1. Fe4NiAl5 (#123): EAM (force field) bulk modulus 82 GPa
2. CuPt-ordered Ga2PAs (R3m), (11-20) surface, 7.8 Å film: HSEsol calculated smallest direct gap 2.321 eV [measured: GaP0.5As0.5 (alloy, F-43m): smallest direct gap 2.04 eV (polycrystal, 1e+17 carriers per cm³, 300 K, electroreflectance)]